Simulation summary

Compound & Space group & Theory & Remark & net magnetization [Bohr magnetons per atom] & measured \\
\hline
Cs2TlAsCl6 & Fm-3m & DFT-r2SCAN & - & 0.00 & - \\
Bi3AlO6 & R3 & r2SCAN+D4 & - & 0.00 & - \\
NaMnF$_4$ & I$\bar{4}$2m & r2SCAN+U+rVV10 & - & 0.00 & - \\
CaUN$_2$ & I4$_1$/amd & DFT-PBE & - & 0.47 & - \\
NbAuAl & P4$_1$22 & DFT-r2SCAN & - & 0.00 & - \\
germanium dioxide & Imma & DFT-HSE06 & - & 0.00 & - \\
ordered BaHg$_{0.5}$Cd$_{0.5}$Te$_2$ & I$\bar{4}$2m & DFT-r2SCAN & - & 0.00 & - \\
LiPdPtZn & I4/mmm & r2SCAN+rVV10 & - & 0.00 & - \\
Ba$_3$InO$_4$F & P$\bar{4}$3m & DFT-r2SCAN & - & 0.00 & - \\
K2AgBS3 & C2/c & r2SCAN+rVV10 & - & 0.00 & - \\
PdSe$_4$ & P$\bar{1}$ & r2SCAN+rVV10 & - & 0.00 & - \\
vanadium diantimonide & I4/mcm & DFT (LDA) & - & 0.00 & - \\
Mg$_2$SnSe$_4$ & I$\bar{4}$ & HSEsol & - & 0.00 & - \\
NiMnFeF$_6$ & P312 & DFT-PBE & - & 0.78 & - \\
LiBr·H$_2$O & Pmma & DFT-PBE & - & 0.00 & - \\
manganese chromate & I4$_1$/a & r2SCANh & - & 0.83 & Mn0.5Cr0.5O2 (alloy, orthorhombically distorted rutile, CaCl2 type, Pnnm): saturation moment per atom 0.107 μB \\
MoCoB2 & Pnma & DFT-r2SCAN & - & 0.00 & - \\
CaAg4SnTe4 & P4mm & HSEsol & - & 0.00 & - \\
GdAu$_3$ & Pm$\bar{3}$m & DFT-r2SCAN & - & 0.00 & - \\
SmNi4Cd & F-43m & DFT-PBEsol & 4f moments left out & 0.00 & - \\
NiGaO(AsO4) & C2/c & DFT-r2SCAN & - & 0.00 & - \\
Li$_6$Dy$_4$S$_9$ & P3m1 & DFT-r2SCAN & 4f moments left out & 0.00 & - \\
Ra$_2$BaCl$_6$ & P$\bar{6}$2m & r2SCAN+rVV10 & - & 0.00 & - \\
Sr$_2$Ca$_2$Fe$_4$O$_9$ & I4/mmm & DFT-r2SCAN & - & 0.00 & - \\
Na$_2$Fe$_5$O$_8$ & P$\bar{4}$ & DFT-r2SCAN & - & 0.28 & - \\
FeSiN$_2$ & Pna2$_1$ & DFT-r2SCAN & - & 0.00 & - \\
LuIrSn & P$\bar{6}$2m & DFT-PBE & - & 0.00 & - \\
Cs3CuCoO5 & P-1 & DFT-r2SCAN & - & 0.00 & - \\
Tl$_2$AgCoF$_6$ & Fm$\bar{3}$m & DFT-r2SCAN & - & 0.00 & - \\
CsAgPo & Cmcm & DFT-PBE & - & 0.00 & - \\
ordered Ba$_{0.5}$Ca$_{0.5}$P$_3$ & P1 & DFT-r2SCAN & - & 0.00 & - \\
Heusler LuPd$_2$In & Fm$\bar{3}$m & DFT-PBE & - & 0.00 & - \\